First-principles data

| crystal | space group | case | method | remark | defect formation energy [eV] |
|---|---|---|---|---|---|
| Al₃CuNi₄ | P4/mmm | neutral point defect Ni_Cu, 32-site supercell, all Δμ = 0 relative to the elemental phases | GGA-PBEsol | - | 0.12 |
| Cu₂AuLa₂ | P4/mbm | neutral point defect Cuᵢ, 30-site supercell, all Δμ = 0 relative to the elemental phases | r2SCAN+SOC | doubtful: it includes the strain energy of another functional's geometry | 0.55 |
| thallium arsenic selenide (Tl₃AsSe₃) | R3m | neutral point defect Seᵢ, 28-site supercell, all Δμ = 0 relative to the elemental phases | rev-vdW-DF2 | doubtful: it includes the strain energy of another functional's geometry | 0.57 |
| La₈Ge₃AsTe₄ | R3̄m | neutral point defect V_Te (site 2 of 2), 32-site supercell, all Δμ = 0 relative to the elemental phases | HSE | doubtful: it includes the strain energy of another functional's geometry | 4.45 |
| SrPtGa6 | P4/mmm | neutral Ga-on-Pt antisite, 32-atom cell, from the pure elements | GGA-PBEsol | doubtful | 1.86 |
| Au5Cu4Al | P4/mmm | neutral Au-on-Cu antisite (next to 1 Al, 8 Au and 5 Cu), 40-atom cell, from the pure elements | r²SCAN | - | 0.23 |
| Zr₅P₂S₄ | R3̄m | neutral point defect V_Zr (site 3 of 3), 33-site supercell, all Δμ = 0 relative to the elemental phases | rVV10 | - | 4.86 |
| RuPt4NiGe4 | Amm2 | neutral Ge vacancy (next to 1 Ni and 6 Pt), 30-atom cell, from the pure elements | r2SCAN+rVV10 | - | 2.33 |
| In5As2Sb3 | C2/m | neutral Sb-on-In antisite (site 1 of 3), 30-atom cell, from the pure elements | optPBE-vdW | doubtful: it includes the strain energy of another functional's geometry | 0.24 |
| Mo₃Nb₂S₇Se₃ | - | neutral point defect Nb_Se (site 2 of 3) in a sheet, 30-site supercell, all Δμ = 0 relative to the elemental phases | r2SCAN+D3(BJ) | - | 3.21 |
| ZnHg₃Cd₂Se₆ | P3m1 | neutral point defect Liᵢ, 36-site supercell, all Δμ = 0 relative to the elemental phases | HSE | doubtful: it includes the strain energy of another functional's geometry | -0.21 |
| NbTaMgBa₃O₉ | P3m1 | neutral point defect V_Ba (site 2 of 3), 30-site supercell, all Δμ = 0 relative to the elemental phases | GGA-PBEsol | - | 9.16 |
| Sc₆Sb₃AsSe₂ | C2/m | neutral point defect Se_Sc (site 1 of 2), 36-site supercell, all Δμ = 0 relative to the elemental phases | r²SCAN | - | 3.58 |
| ZnHgCdTe₃ | P3m1 | neutral point defect V_Te (site 1 of 6), 36-site supercell, all Δμ = 0 relative to the elemental phases | GGA-PBEsol | - | 1.86 |
| Al₄Ga₂P₃As₃ | Pmm2 | neutral point defect Ga_Al (site 1 of 4), 24-site supercell, all Δμ = 0 relative to the elemental phases | r²SCAN | - | 0.39 |
| Ga₃InSe₄ | - | neutral point defect V_Ga (site 1 of 3) in a sheet, 32-site supercell, all Δμ = 0 relative to the elemental phases | SevenNet-0+D3(BJ) (machine-learned potential) | - | 1.13 |